According to r²SCAN, A15 niobium-germanium (uniaxial [001] strain of +3%) (remark: doubtful) has an E(ε) − E(0) of 2.948 meV atom⁻¹. At the PET-OMat-S (machine-learned potential) level, VPt₃ [Pm-3m] (uniaxial [111] strain of +2%) shows an E(ε) − E(0) of 5.553 meV atom⁻¹ and a uniaxial stress σ (positive in tension) of 5.993 GPa. At the GGA-PBEsol level, K₂BaMo₂O₈ [R-3m] (+2% strain along the [1-100] axis, no transverse cell relaxation) shows an E(ε) − E(0) of 1.026 meV atom⁻¹ and a uniaxial stress σ (positive in tension) of 0.954 GPa. According to MS0, K4SeSO6 [P3m1] (-2% biaxial strain in the (0001) plane) has an E(ε) − E(0) of 3.483 meV atom⁻¹ and a half-trace of the in-plane stress tensor (compression negative) of -1.302 GPa. At the bond-order (force field) level, ordered CdSe₀.₆Te₀.₄ [R3m] (uniaxial [0001] strain of -1.5%) shows an E(ε) − E(0) of 1.216 meV atom⁻¹ and a uniaxial stress σ (positive in tension) of -0.865 GPa. At the r²SCAN level, Ca3SnSe4 [P4/mmm] (-2.4% biaxial strain in the (001) plane) shows an E(ε) − E(0) of 14.04 meV atom⁻¹ and a half-trace of the in-plane stress tensor (compression negative) of -3.757 GPa. At the CHGNet 0.3.0+D3(BJ) (machine-learned potential) level, ordered SnS₁.₅Se₀.₅ [P-1] (biaxially strained by +1.6% in the (100) plane) shows an E(ε) − E(0) of 2.326 meV atom⁻¹ and a half-trace of the in-plane stress tensor (compression negative) of 1.057 GPa. According to rev-vdW-DF2, 3R-molybdenum ditelluride (biaxially strained by -1.5% in the (0001) plane) has an E(ε) − E(0) of 5.459 meV atom⁻¹ and a half-trace of the in-plane stress tensor (compression negative) of -2.262 GPa. According to vdW-DF2, ordered WS₁.₅Te₀.₅ [P3m1] (uniaxial [11-20] strain of -2%) has an E(ε) − E(0) of 4.478 meV atom⁻¹ and a uniaxial stress σ (positive in tension) of -3.325 GPa. At the HSE12s level, HfTe [I41md] (+6.75% shear strain between [110] and [001]) shows an E(ε) − E(0) of 18.04 meV atom⁻¹ and a shearing stress of 3.821 GPa. According to LDA, Cu₂CdSiS₂Te₂ [C2] (uniaxial [001] strain of +1%) has an E(ε) − E(0) of 0.355 meV atom⁻¹ and a uniaxial stress σ (positive in tension) of 0.518 GPa. At the r²SCAN level, GaAl₂N₃ [I-4m2] (uniaxial [100] strain of +2.4%) shows an E(ε) − E(0) of 5.878 meV atom⁻¹ and a uniaxial stress σ (positive in tension) of 7.333 GPa.